{"compound": "In2GaTe2S", "space_group": "P4mm", "method": "r2SCAN+D3(BJ)", "average volume per atom [Å³/atom]": 28}
{"compound": "Zr3Si2GeN8", "space_group": "Cm", "system": "under 10 GPa", "method": "GGA-PBEsol", "average volume per atom [Å³/atom]": 10}
{"compound": "Cd2Zn4SSe5", "space_group": "Cm", "method": "Stillinger-Weber (force field)", "average volume per atom [Å³/atom]": 24}
{"compound": "AgZnGaSe3", "space_group": "Cm", "method": "HSE", "average volume per atom [Å³/atom]": 24}
{"compound": "Mg6Zr3Sc5", "space_group": "Amm2", "system": "Amm2 ordering, 25% unlike pairs", "method": "MACE-MPA-0 (machine-learned potential)", "average volume per atom [Å³/atom]": 23}
{"compound": "CoPtPdNi5", "space_group": "P4/mmm", "method": "EAM (force field)", "average volume per atom [Å³/atom]": 12}
{"compound": "Mg4CdSe2Te3", "space_group": "R3m", "method": "r²SCAN", "average volume per atom [Å³/atom]": 31}
{"compound": "CdI2-type hafnium(IV) selenide", "method": "MACE-MPA-0+D3(BJ) (machine-learned potential)", "average volume per atom [Å³/atom]": 24}